compound; space group; case; functional; remark; result
monoclinic yttrium sesquioxide; -; H interstitial defect; r2SCAN; -; "binding energy (BE) of one additional H atom -2.30 eV; ΔV_rel(H_i) 1.7 Å^3; change in total magnetic moment of the cell on adding one H atom 1 μB"
MnCo2B; Pnma; interstitial H; r2SCAN; -; "binding energy (BE) of one additional H atom -0.20 eV; ΔV_rel(H_i) 1.3 Å^3; change in total magnetic moment of the cell on adding one H atom -0.39 μB; drop in the cell's total magnetization with one H atom added 0.39 μB"
CaScMg7Sn; P4/mmm; interstitial H; r2SCAN; -; "binding energy (BE) of one additional H atom 0.92 eV; ΔV_rel(H_i) 0.9 Å^3; change in total magnetic moment of the cell on adding one H atom 1.6 μB"
trigonal Os3Ti2W; P-3m1, no. 164; H interstitial defect; r2SCAN; -; "binding energy (BE) of one additional H atom 0.01 eV; ΔV_rel(H_i) 5.1 Å^3; change in total magnetic moment of the cell on adding one H atom 0.00 μB"
hexagonal BMn6Si2; P-62m, no. 189; H interstitial defect; r2SCAN; in a cell of 18 atoms; "binding energy (BE) of one additional H atom -0.12 eV; ΔV_rel(H_i) 2.8 Å^3"
cubic Ca6Cu22Ga; Fm-3m, no. 225; H interstitial defect; r2SCAN; in a cell of 29 atoms; "binding energy (BE) of one additional H atom 1.06 eV; ΔV_rel(H_i) -5.2 Å^3"
LiMnPO4; Cmcm; interstitial H; r2SCAN; -; "binding energy (BE) of one additional H atom -2.24 eV; ΔV_rel(H_i) 7.4 Å^3; change in total magnetic moment of the cell on adding one H atom 1 μB"
trigonal BBa12Pd23; P3m1, no. 156; H interstitial defect; r2SCAN; -; "binding energy (BE) of one additional H atom 0.43 eV; ΔV_rel(H_i) 4.3 Å^3; change in total magnetic moment of the cell on adding one H atom 0.00 μB"
hexagonal B3Ru2; P63/mmc, no. 194; H interstitial defect; r2SCAN; -; "binding energy (BE) of one additional H atom -1.32 eV; ΔV_rel(H_i) 3.4 Å^3; change in total magnetic moment of the cell on adding one H atom 0.00 μB"
monoclinic OsRuSi2; P21, no. 4; H interstitial defect; r2SCAN; may include the filling of a band; binding energy (BE) of one additional H atom -1.17 eV
trigonal Ga2Ir3Zn; P-3m1, no. 164; H interstitial defect; r2SCAN; -; "binding energy (BE) of one additional H atom -0.99 eV; ΔV_rel(H_i) 4.2 Å^3; change in total magnetic moment of the cell on adding one H atom 0.00 μB"
rhombohedral AlCaGeLaO6; R3, no. 146; H interstitial defect; r2SCAN; -; "binding energy (BE) of one additional H atom -3.29 eV; ΔV_rel(H_i) 14.1 Å^3; change in total magnetic moment of the cell on adding one H atom 1 μB"
Ru3RhSi4; Im-3m; interstitial H; r2SCAN; -; "binding energy (BE) of one additional H atom -1.63 eV; ΔV_rel(H_i) 4.1 Å^3; change in total magnetic moment of the cell on adding one H atom 0.00 μB"
tetragonal silver aluminum ditelluride; I-42d, no. 122; H interstitial defect; r2SCAN+rVV10; in a cell of 8 atoms; "binding energy (BE) of one additional H atom -1.34 eV; ΔV_rel(H_i) -4.7 Å^3"
hexagonal Mg2MoN4W; P-6m2, no. 187; H interstitial defect; r2SCAN; may include the filling of a band; binding energy (BE) of one additional H atom -2.88 eV
cubic B24InNd3; Im-3m, no. 229; H interstitial defect; r2SCAN; 4f moments left out; "binding energy (BE) of one additional H atom -1.46 eV; ΔV_rel(H_i) 3.7 Å^3; change in total magnetic moment of the cell on adding one H atom 0.00 μB"